Substitutional zinc on the tantalum site in wolframite-type GaTaO4 (1 in 4) was studied in DFT-r2SCAN, where its substitutional energy equals 11.4 eV.

Within optB88-vdW, In substituting for Sc (5-fold site) in Sc5Te3 (space group P-31m) (1 in 30) (remark: doubtful: it includes the strain energy of another functional's geometry) is found to have a substitutional energy of 0.6 eV.

Within MS-B86bl, substitutional germanium on the oxygen site (5-fold site) in YAlO3 (space group Pnma, no. 62) (1 in 24) (remark: doubtful: it includes the strain energy of another functional's geometry) is found to have a substitutional energy of 12.0 eV.

Substitutional yttrium on the scandium site (12-fold site) in Sc6ZnTe2 (space group P-62m, no. 189) (1 in 18) was studied in DFT-HSE06, where its substitutional energy equals 0.3 eV.

Within DFT-r2SCAN, Cd substituting for In in Rh2InSi (space group P4/mmm) (1 in 8) is found to have a substitutional energy of -0.2 eV.

Substitutional gallium on the titanium site in Ti2C (space group I41/amd, no. 141) (1 in 16) was studied in DFT-r2SCAN (remark: doubtful: it includes the strain energy of another functional's geometry), where its substitutional energy equals 2.1 eV.

Within DFT-r2SCAN, substitutional silicon on the gallium site (site 2 of 3) in In3Ga3PAs5 (space group Cm, no. 8) (1 in 9) (remark: doubtful) is found to have a substitutional energy of 1.3 eV.

Within DFT-r2SCAN, substitutional arsenic on the nitrogen site in LaCN2F (space group Cmcm, no. 63) (1 in 20) (remark: doubtful: the cell isn't fully relaxed) is found to have a substitutional energy of 4.0 eV.

Substitutional boron on the sulfur site in a sheet of CoTeS (1 in 12) was studied in DFT-HSE06, where its substitutional energy equals 2.7 eV.

Substitutional tin on the tellurium site in zinc-blende HgTe (1 in 16) was studied in LAK (remark: doubtful), where its substitutional energy equals 1.3 eV.

Within DFT-HSE06, substitutional phosphorus on the selenium site in ordered MoSe0.5Te1.5 (space group P2/m, no. 10) (1 in 4) (remark: doubtful: it includes the strain energy of another functional's geometry) is found to have a substitutional energy of 1.2 eV.

Within MACE-MPA-0 (machine-learned potential), S substituting for N (4-fold site) in Li3H3N2 (space group Pm) (1 in 8) is found to have a substitutional energy of -1.5 eV.

Sb substituting for Se (next to 1 Mo and 2 Ti) in TiMo3Se3Te5 (space group P1) (1 in 6) was studied in DFT-r2SCAN (remark: doubtful: it includes the strain energy of another functional's geometry), where its substitutional energy equals 2.3 eV.

Substitutional germanium on the tin site in PbSnS2 (space group R3m, no. 160) (1 in 7) was studied in rVV10, where its substitutional energy equals 0.4 eV.

Substitutional lutetium on the ytterbium site in YbBr2 (space group Pbcn, no. 60) (1 in 8) was studied in SCAN (remark: doubtful: it includes the strain energy of another functional's geometry), where its substitutional energy equals 3.2 eV.

Within DFT-r2SCAN, substitutional fluorine on the oxygen site (site 3 of 3) in MgY2HfO6 (space group P21/c, no. 14) (1 in 24) is found to have a substitutional energy of 2.0 eV.